{"compound": "reaction Co(iPr-dad)2* → Co(iPr-dad)* + iPr-dad* on Co/Si-terminated CoSi(100) precovered with 15.4 Si per nm²", "system": "1.56 nm² cell, iPr-dad: 1,4-diisopropyl-1,4-diazabutadiene", "method": "r2SCAN+rVV10//rev-vdW-DF2", "remark": "the same calculation in rev-vdW-DF2 missed its lab check on clean surfaces' barriers; the barrier may be far too high, as the path may not begin at the reactant's lowest pose; the surface itself rearranges; the energy of spin polarization is rev-vdW-DF2's; the layer is metastable; only an estimate, as no saddle converged; the slab's lower magnetic state isn't used", "transition-state energy referenced to the vapor-phase reactant [eV]": -1.45}
{"compound": "(-111) facet of HfF4", "system": "reaction Hf(OCH3)4* → Hf vacancy + Hf(OCH3)4(g) at a top Hf atom (originally bonded to 6 F), 1.78 nm² cell", "method": "RPBE//r2SCAN+rVV10", "remark": "not checked against measurements; a state may be metastable", "etch product desorption energy [eV]": 0.99}